monoclinic Pb3ZrTiSnO9 (Pm) by GGA-PBEsol -> ΔE_mix vs. Pm Pb3ZrTi2O9 and Pm Pb3ZrSn2O9 -0.122 meV per atom